Simulation summary

We ran HSE06 on the (100) surface of HfZr2Ga2 (P4/mbm) (3.6 Å film) (remark: doubtful: it includes the strain energy of another functional's geometry) and found that its surface energy is 2.28 J/m².

When CuPS (010) (Pnma, #62) (7.1 Å film) is calculated with HSE06 (remark: doubtful: it includes the strain energy of another functional's geometry), the surface energy is 0.54 J/m².